According to r²SCAN+rVV10, Sr2Pd3AgBi4 (P-4m2, no. 115) has a Fermi-level DOS including spin-orbit effects of 0.37 per eV per atom.
According to r²SCAN+rVV10, La8NTe3S3 (R-3m) has a Fermi-level DOS including spin-orbit effects of 0.33 per eV per atom.
At the r²SCAN level, Hf2Pd9Sn (P4/mmm, no. 123) shows a Fermi-level DOS including spin-orbit effects of 0.17 per eV per atom.
At the r²SCAN level, KPuIrO6 (C2/m, no. 12) shows a Fermi-level DOS including spin-orbit effects of 0.16 per eV per atom.
According to r²SCAN, MnAuZn (I4mm, no. 107) has a Fermi-level DOS including spin-orbit effects of 0.23 per eV per atom.
According to r²SCAN+rVV10, Y2MgTe3 (R-3c) has a Fermi-level DOS including spin-orbit effects of 0.38 per eV per atom.
At the r²SCAN level, Ca2AgSn8 (P4/mmm, no. 123) shows a Fermi-level DOS including spin-orbit effects of 0.46 per eV per atom.
According to r²SCAN, ThPa2Pu3P6 (C2/m, no. 12) has a Fermi-level DOS including spin-orbit effects of 0.75 per eV per atom.
According to r²SCAN, VRuIrAl (F-43m, no. 216) has a Fermi-level DOS including spin-orbit effects of 0.64 per eV per atom and a cohesive energy including spin-orbit coupling of 5.91 eV atom⁻¹.
According to r²SCAN, SrMgIrO6 (P312, no. 149) has a Fermi-level DOS including spin-orbit effects of 0.40 per eV per atom.
According to r²SCAN, Sr2PtAu3Zn4 (P-4m2, no. 115) has a Fermi-level DOS including spin-orbit effects of 0.41 per eV per atom.
According to r²SCAN, ScSn2 (Cmmm, no. 65) has a Fermi-level DOS including spin-orbit effects of 0.39 per eV per atom.
At the r²SCAN level, ZrNiPtZn (I-4m2, no. 119) shows a Fermi-level DOS including spin-orbit effects of 0.36 per eV per atom and a cohesive energy including spin-orbit coupling of 4.85 eV atom⁻¹.
At the r²SCAN level, HfFe2P2 (P-3m1) shows a Fermi-level DOS including spin-orbit effects of 0.57 per eV per atom and a cohesive energy including spin-orbit coupling of 5.13 eV atom⁻¹.
At the r²SCAN level, La5Pt2Si2 (Cmce, no. 64) shows a Fermi-level DOS including spin-orbit effects of 0.87 per eV per atom and a cohesive energy including spin-orbit coupling of 5.23 eV atom⁻¹.
According to r²SCAN, LaNiAgSn2 (P4/nmm, no. 129) has a Fermi-level DOS including spin-orbit effects of 0.38 per eV per atom.
At the r²SCAN level, NiPtCuSn (F-43m) shows a Fermi-level DOS including spin-orbit effects of 0.47 per eV per atom.
According to r²SCAN+rVV10, Ba4AuGa (P4/mmm, no. 123) has a Fermi-level DOS including spin-orbit effects of 0.77 per eV per atom.
At the r²SCAN level, Ta4W2Mo3 (P-3m1, no. 164) shows a Fermi-level DOS including spin-orbit effects of 0.51 per eV per atom.
According to r²SCAN, RhAu2Zn2 (Cmmm, no. 65) has a Fermi-level DOS including spin-orbit effects of 0.24 per eV per atom.
According to r²SCAN, CrPt2Zn (I4/mmm, no. 139) has a Fermi-level DOS including spin-orbit effects of 0.53 per eV per atom and a cohesive energy including spin-orbit coupling of 4.31 eV atom⁻¹.
According to r²SCAN+rVV10, TlInBi (P-6m2, no. 187) has a Fermi-level DOS including spin-orbit effects of 0.44 per eV per atom.
At the r²SCAN level, Ca2Zn3Sn (Fmmm, no. 69) shows a Fermi-level DOS including spin-orbit effects of 0.36 per eV per atom.
At the r²SCAN level, SrMg11Au (C2/m, no. 12) shows a Fermi-level DOS including spin-orbit effects of 0.48 per eV per atom.